- HfZrSn4 in Amm2: r²SCAN colour CIELAB (L*) 79, colour CIELAB (a*) 0.00, colour CIELAB (b*) -1, colour CIELAB (C*) 1
- Ca$_{2}$Pt$_{4}$AlSi$_{3}$ in P-4m2: r²SCAN colour CIELAB (L*) 82, colour CIELAB (a*) 0.00, colour CIELAB (b*) 13, colour CIELAB (C*) 13